DFT results

When Na2ZnSnTe4 [I-4] is calculated with r2SCAN, the V/N is 36 Å^3/atom.
When Li5 P1 S1 [P4/mmm, #123] is calculated with SCAN, the V/N is 14 Å^3/atom.
When Ag1 Cd1 Cu1 S2 Se2 Sn1 [P1, #1] is calculated with HISS, the V/N is 24 Å^3/atom.
When Nb1 Sc2 Zn1 [P4/mmm, #123] is calculated with PET-OMat-S (machine-learned potential), the V/N is 20 Å^3/atom.